At the MS2 level, BiTaO4 (P2/c) (remark: doubtful: it includes the strain energy of another functional's geometry) shows a heat of formation of -2.19 eV/atom.